DFT results

rev-vdW-DF2 predicts that Ru(10-11) with adsorbed CH3C(C)C(C)CH3 has a shortest interfacial C–Ru bond, adsorbate C to surface Ru of 2.08 Å and a longest intra-adsorbate C-C bond length of 1.50 Å.